First-principles data

GGA-PBE gives MgCdZn6O8 (space group Cm) a formation enthalpy of -1.51 eV atom⁻¹.

GGA-PBE predicts that Cs2AgF4 (space group I4/mmm) has a formation enthalpy of -2.08 eV atom⁻¹.